DFT results

We ran PBE+D3(BJ) on 1T-PtSe₂ (P-3m1) (-0.75% (0001) biaxial strain) and found that its ε⊥ (normal to the (0001) plane) is 1.038 %.
We ran PBE on C₂N₅Ti₅V₂ (R3m) (-3% (0001) biaxial strain) and found that its ε⊥ (normal to the (0001) plane) is 2.055 %.
We ran PBEsol on MoN₂Nb (P-6m2) (-1% (0001) biaxial strain) and found that its ε⊥ (normal to the (0001) plane) is 0.711 %.
We ran r2SCAN on N₂TaV (P-6m2) (+1% (0001) biaxial strain) and found that its ε⊥ (normal to the (0001) plane) is -0.308 %.
We ran PBE on GaInP₂ (R3m) (+1% (0001) biaxial strain) and found that its ε⊥ (normal to the (0001) plane) is -0.470 %.
When 2H-Se₂W (+2.4% (0001) biaxial strain) is calculated with PBE+D3(BJ), the ε⊥ (normal to the (0001) plane) is -0.890 %.
When Ta2Nb2WC5 (R-3m) (-2% biaxial strain in the (0001) plane) is calculated with PBEsol, the ε⊥ (normal to the (0001) plane) is 1.696 %.
When 19H-CSi (+1.2% (0001) biaxial strain) is calculated with PBE, the ε⊥ (normal to the (0001) plane) is -0.221 %.
When Li2TaNbO6 (R3) (+4.5% biaxial strain in the (0001) plane) is calculated with PBE, the ε⊥ (normal to the (0001) plane) is -0.642 %.
When MoNaO₂ (R-3m) (+2.4% (0001) biaxial strain) is calculated with PBEsol, the ε⊥ (normal to the (0001) plane) is -1.476 %.
When MoP (P6₃/mmc) (+3% (0001) biaxial strain) is calculated with PBEsol, the ε⊥ (normal to the (0001) plane) is -1.958 %.
When PtS₂Se₂Ti (P-3m1) (+1% (0001) biaxial strain) is calculated with rev-vdW-DF2, the ε⊥ (normal to the (0001) plane) is -1.045 %.
When W2Mo2SSe7 (P3m1) (-0.8% biaxial strain in the (0001) plane) is calculated with PBE+D3(BJ), the ε⊥ (normal to the (0001) plane) is 0.316 %.
When HfTe₂ (P-3m1) (+1.2% (0001) biaxial strain) is calculated with PBE+D3(BJ), the ε⊥ (normal to the (0001) plane) is -0.519 %.
When CHf₂N₂Zr₂ (R3m) (+1.5% (0001) biaxial strain) is calculated with PBEsol, the ε⊥ (normal to the (0001) plane) is -0.917 %.
We ran PBE on Y3Sc2InN6 (P3m1) (-1% biaxial strain in the (0001) plane) and found that its ε⊥ (normal to the (0001) plane) is 0.496 %.
We ran r2SCAN on AlO₃Y (R32) (+2% (0001) biaxial strain) and found that its ε⊥ (normal to the (0001) plane) is -2.009 %.
We ran PBE+D3(BJ) on Se₈TaTi₃ (P-3m1) (+1.2% (0001) biaxial strain) and found that its ε⊥ (normal to the (0001) plane) is -0.599 %.
We ran PBEsol on Zr4C3N (R-3m) (-1.5% biaxial strain in the (0001) plane) and found that its ε⊥ (normal to the (0001) plane) is 0.856 %.
We ran PBEsol on Ba4Nb2O9 (P63/m) (+0.8% biaxial strain in the (0001) plane) and found that its ε⊥ (normal to the (0001) plane) is -0.857 %.
When C₅Ge₂Si₃ (P3m1) (-3% (0001) biaxial strain) is calculated with PBE, the ε⊥ (normal to the (0001) plane) is 0.677 %.
We ran PBE on Ti3Pt3Ge2Si (P3m1) (+0.5% biaxial strain in the (0001) plane) and found that its ε⊥ (normal to the (0001) plane) is -0.371 %.
We ran PBEsol on IrMo (R-3m) (+3% (0001) biaxial strain) and found that its ε⊥ (normal to the (0001) plane) is -1.631 %.
When IrO₄Pt (P-3m1) (+0.8% (0001) biaxial strain) is calculated with PBE+D3(BJ), the ε⊥ (normal to the (0001) plane) is -0.889 %.